Calculated properties

We ran rev-vdW-DF2//r2SCAN+rVV10 on the reaction Ni* + 2 F* → Ni vacancy + NiF2(g) at a top Ni atom (originally bonded to 5 F) on NiF2(110) (1.20 nm² cell) (remark: not checked against measurements; its electronic state is in doubt) and found that its desorption energy of the etch product is 4.07 eV. We ran RPBE//r2SCAN+rVV10 on the reaction Zr(CO)* + 4 F* → Zr vacancy + ZrF4(CO)(g) at a top Zr atom (originally bonded to already come out onto the surface, 6.4 Å from its site, and has 6 F) on fluorinated monoclinic ZrO2(-111), with 18.0 F per nm² (in a rebuilt form of the surface, 1.33 nm² cell) (remark: not checked against measurements; a state may be metastable; the surface has many rebuilt forms, and lower ones may exist; the surface is metastable, as it has a lower form) and found that its desorption energy of the etch product is 0.46 eV. We ran rev-vdW-DF2//r2SCAN+rVV10 on the reaction Al(CO)* + 3 F* → Al vacancy + AlF3(CO)(g) at a top Al atom (originally bonded to 3 F and 3 O) on fluorinated α-phase Al2O3(0001) with 10.2 F per square nanometre (in a rebuilt form of the surface, 1.37 nm² cell) (remark: not checked against measurements; the starting site has a lower form; the surface has many rebuilt forms, and lower ones may exist) and found that its desorption energy of the etch product is 4.18 eV. When the reaction AlH* + 2 F* → Al vacancy + AlHF2(g) at a top Al atom (originally bonded to 5 F) on amorphous AlF3 (1.39 nm² cell) is calculated with RPBE//r2SCAN+rVV10 (remark: not checked against measurements; one site of one small amorphous model), the desorption energy of the etch product is 2.32 eV. When the reaction Zn(NMe3)* + 2 F* → Zn vacancy + ZnF2(NMe3)(g) at a top Zn atom (originally bonded to 4 F and 1 O) on (10-10) surface of fluorinated wurtzite-type ZnO, 11.9 F atoms/nm² (1.34 nm² cell) is calculated with HSE06-D3(BJ)//r2SCAN+rVV10 (remark: not checked against measurements; a state may be metastable; the surface is metastable, as it has a lower form), the desorption energy of the etch product is 2.64 eV. When the reaction Ga(acac)* + 2 F* → Ga vacancy + GaF2(acac)(g) at a top Ga atom (originally bonded to 5 F) on amorphous GaF3 (1.39 nm² cell) is calculated with rev-vdW-DF2//r2SCAN+rVV10 (remark: not checked against measurements; one site of one small amorphous model), the desorption energy of the etch product is 2.39 eV. We ran RPBE//r2SCAN+rVV10 on the reaction Zr(CH3)2* + 2 F* → ZrF2(CH3)2(g) at the added Zr atom (originally bonded to 6 F) on β-ZrF4(100) decorated with a single ZrF4 unit (1.54 nm² cell) (remark: not checked against measurements) and found that its desorption energy of the etch product is -0.85 eV. When the reaction Ni(PEt3)* + 2 Cl* → Ni vacancy + NiCl2(PEt3)(g) at a top Ni atom (originally bonded to 5 Cl) on NiCl2 (10-14) surface (1.44 nm² cell) is calculated with r2SCAN+rVV10 (remark: not checked against measurements; a structure isn't fully relaxed; another spin state is close in energy), the desorption energy of the etch product is 3.43 eV. We ran RPBE//r2SCAN+rVV10 on the reaction Zr(NH3)* + 4 F* → Zr vacancy + ZrF4(NH3)(g) at a top Zr atom (originally bonded to 6 F) on β-ZrF4(-111) (1.80 nm² cell) (remark: not checked against measurements; a state may be metastable) and found that its desorption energy of the etch product is 0.44 eV. When the reaction GaCl3(PMe3)2* + 3 H* (on O) → Ga vacancy holding 3 H + GaCl3(PMe3)2(g) at a top Ga atom (originally bonded to 3 O) on bare β-Ga2O3(010) (1.37 nm² cell) is calculated with r2SCAN+rVV10 (remark: not checked against measurements; a state may be metastable; the surface is metastable, as it has a lower form), the desorption energy of the etch product is 3.12 eV. When the reaction Zr(py)2* + 4 F* → Zr vacancy + ZrF4(py)2(g) (py = pyridine) at a top Zr atom (originally bonded to already come out onto the surface, 6.4 Å from its site, and has 6 F) on F-covered monoclinic ZrO2(-111), 18.0 F atoms/nm² (in a rebuilt form of the surface, 1.33 nm² cell) is calculated with r2SCAN+rVV10 (remark: not checked against measurements; crowded by its periodic images; includes a rearrangement of the surface; the surface has many rebuilt forms, and lower ones may exist; the surface is metastable, as it has a lower form), the desorption energy of the etch product is 3.94 eV. We ran rev-vdW-DF2//r2SCAN+rVV10 on the reaction Sc(acac)* + 2 F* → Sc vacancy + ScF2(acac)(g) at a top Sc atom (originally bonded to 6 F) on ScF3(100) surface at a six-coordinate site (1.62 nm² cell) (remark: not checked against measurements; includes a rearrangement of the surface; the vacancy's form may be peculiar to r2SCAN+rVV10) and found that its desorption energy of the etch product is 4.26 eV. We ran rev-vdW-DF2//r2SCAN+rVV10 on the reaction Hf(OCH3)3* + F* → Hf vacancy + HfF(OCH3)3(g) at a top Hf atom (originally bonded to 5 F and 1 O) on amorphous HfO2 with 6.7×10¹⁴ F atoms/cm² (1.19 nm² cell) (remark: not checked against measurements; one patch of a glass that a learned potential made; the surface is metastable, as it has a lower form) and found that its desorption energy of the etch product is 4.31 eV. We ran RPBE//r2SCAN+rVV10 on the reaction Hf(HCOO)* + 3 F* → Hf vacancy + HfF3(HCOO)(g) at a top Hf atom (originally bonded to 6 F) on amorphous HfF4 (1.39 nm² cell) (remark: not checked against measurements; one site of one small amorphous model) and found that its desorption energy of the etch product is 0.90 eV. We ran ωB97M-V//r2SCAN+rVV10 on the reaction LaI2* + F* → La vacancy + LaFI2(g) at a top La atom (originally bonded to 9 F) on LaF3 (0001) surface (1.33 nm² cell) (remark: not checked against measurements) and found that its desorption energy of the etch product is 7.00 eV. We ran ωB97M-V//r2SCAN+rVV10 on the reaction InCl3(N2H4)* + 3 H* (on O) → In vacancy holding 3 H + InCl3(N2H4)(g) at a top In atom (originally bonded to 5 O) on bare bixbyite In2O3(111) (1.78 nm² cell) (remark: not checked against measurements; a state may be metastable; the last uptake includes an O atom's return to its site) and found that its desorption energy of the etch product is 3.13 eV.